Sc6Al2O (Fm-3m) was studied in r2SCAN meta-GGA, where its mean coefficient of linear thermal expansion at 100 K equals 5.9 ppm/K, its mean coefficient of linear thermal expansion at 200 K equals 9.8 ppm/K, its mean coefficient of linear thermal expansion at room temperature equals 11.0 ppm/K, its mean coefficient of linear thermal expansion at 400 K equals 11.6 ppm/K, its mean coefficient of linear thermal expansion at 500 K equals 11.9 ppm/K and its mean coefficient of linear thermal expansion at 700 K equals 12.1 ppm/K.

BaMo2O16P4 (#14) was studied in r2SCAN+U and HSE06, where its εs equals 8.